{"compound": "MnMg₂O₃", "space_group": "I4/mmm, #139", "method": "r2SCAN+U", "density ρ [g cm⁻³]": 4.22, "energy above the convex hull of competing phases [meV/atom]": 30}
{"compound": "cotunnite-type SrH₂", "space_group": "Pnma, #62", "method": "AFQMC on cohesion (with the RPA's size correction)", "E_coh (AFQMC) [eV per atom]": 2.75, "relative correlation contribution to the cohesive energy [%]": 24, "experiment": "cohesive energy = 2.69 eV per atom"}